Computed values

Formula & Symmetry & System & Theory & Remark & Result \\
\hline
pristine copper (111) substrate & - & Si atom (bonded to 3 C and Cl) of intact adsorbed SiMe3Cl, surface coverage 1.14 nm⁻² & r²SCAN ΔSCF on r²SCAN+rVV10 geometries & not checked against measurements; the hole is probably overscreened in this small cell & Si 2p3/2 core-level shift relative to Si bonded to 3 C and Cl in gas-phase SiMe3Cl (adsorbate-free surface's work function added) -0.58 eV; final-state (screening) part of the Si 2p3/2 shift (relative to Si bonded to 3 C and Cl in gaseous SiMe3Cl, after adding the adsorbate-free surface's work function) -1.67 eV \\
wurtzite Al0.67Sc0.33N with Ga on 33.3% of the cation sites & - & stress-free, one quasi-random Sc16Al16Ga16N48 cell, single domain & r²SCAN & the same calculation in r2SCAN+rVV10 missed its lab check & piezoelectric modulus d33 15.0 pm/V; piezoelectric modulus d31 -5.7 pm/V; piezoelectric modulus d15 -2.7 pm/V; d33,f (clamped film, along c) 8.71 pm/V \\
α-cristobalite SiO2(101) surface with 4.9 single silanol groups/nm² & - & reaction O-InMe2* + H → O-InMe(CH2)* + H2 (hydrogen abstraction by a radical; following O-H* + InMe3 → O-InMe2* + CH4; the grafted In is bonded to one O and one OH of the surface), 1.63 nm² supercell & r²SCAN+rVV10 & - & E_HOMO (slab, vs. vacuum, before reaction) -6.59 eV; pre-reaction slab LUMO (vs. vacuum) -1.40 eV; change in outward dipole moment per cell from the initial surface to the transition state -0.14 e Å \\
SiH2I2(ads) on β-Si3N4(0001), surface termination 6.0 OH/nm² + 6.0 NH/nm² & - & molecular adsorbate, areal density 0.67 nm⁻² & ωB97M-V//r²SCAN+rVV10 & not checked against measurements; the surface is metastable, as it has a lower form & adsorbate binding energy Eb (more negative = stronger binding) -0.60 eV \\
amorphous In-Ga-Zn oxide (In:Ga:Zn = 2:1:2) & - & In atom (with a share of the trapped electrons; neighbours O at 2.15, 2.15, 2.17 and 2.20 Å; nearest metal Zn at 2.73 Å; 1.88 Å from the defect) at an O vacancy (charge 0; the missing O was bonded to 1 In, 1 Ga and 2 Zn; nearest metals Zn at 1.5 Å, Ga at 1.7 Å, In at 1.9 Å, Zn at 2.6 Å and Zn at 3.6 Å) & r²SCAN ΔSCF & not checked against measurements; a learned potential made the glass & In 3d core-level shift (CLS) from the mean In binding energy in the pristine film -0.18 eV \\
ordered Hf0.5Zr0.5O2 & P-1 & W in an interstitial position (W_i), alloy with an ordered atomic arrangement & HSE & a lower state may be missing; this method missed its lab check on levels & zero-phonon line energy E_ZPL for capture of an electron by the defect with charge +4 3.04 eV; Franck–Condon relaxation energy on electron trapping by the +4 charge state 0.94 eV; average vibrational quantum for electron capture by a centre of charge +4 67 meV; Huang–Rhys factor S (lower bound, electron capture, q = +4) 14.1; classical barrier for electron capture by multiphonon emission at a center of charge +4 1.16 eV; luminescence peak if a centre of charge +4 captures an electron radiatively 2.10 eV \\
one Al atom on free-standing monolayer 1H-MoS2 with Re in place of one Mo & - & - & HSE06+rVV10 on r²SCAN+rVV10 geometries & not checked against measurements & out-of-plane migration barrier through the layer from the landing site 2.53 eV \\
ZnInGaO4 & R3m & Ga vacancy, ordered cell, q = -3, no phonon-electron scattering, isotropic average & r²SCAN + T-matrix and Boltzmann transport & this method missed its lab check on dopants that give free carriers; the defect's scattering is probably a little low; the real, disordered material conducts heat much less well; a lower structure may have been missed; this charge state may not be the stable one & lattice thermal conductivity κL (300 K, 1e17 defects/cm³) 24.7 W/(m·K); κL at 300 K with 1 × 10¹⁸ defects/cm³ 24.6 W/(m·K); lattice thermal conductivity (LTC) with 1 × 10^19 defects/cm^3 at T = 300 K 23.3 W/(m·K); kph (300 K, defect conc. 1e20 cm⁻³) 17.2 W/(m·K); κ_lat(300 K) at a defect concentration of 1×10²¹ cm⁻³ 8.24 W/(m·K) \\